Computed values

Ti5ZnBi3 [P63/mcm] by DFT-r2SCAN -> imaginary part of the interband dielectric function at 3 eV 13, imaginary part of the interband dielectric function at 5 eV 13
Cd₃AsCl₃ [Pnma, No. 62] by r2SCAN+rVV10 -> b-axis hole effective mass 1.8 mₑ, a-axis hole effective mass 3.5 mₑ, c-axis hole effective mass 3.9 mₑ
Cs3PbHg2F9 [P-3m1] by DFT-r2SCAN -> energy separation between the two highest valence bands 1.56 eV
Zr₉Mo₄O₃ [P6₃/mmc, No. 194] by DFT-r2SCAN -> PDOS(EF) of zirconium 4d orbitals per eV per atom of Zr 0.73, PDOS(EF) of molybdenum 4d orbitals per eV per atom of Mo 0.53, PDOS(EF) of oxygen 2p orbitals per eV per atom of O 0.044